r2SCAN+rVV10 run on the 180° domain wall on (31-40) in wurtzite GaN, an IDB* with a kink every 3½ cells, whose step moves those kinks, at -1% biaxial strain across the polar axis (remark: this method missed its lab check) finished: expansion across the wall = 5 pm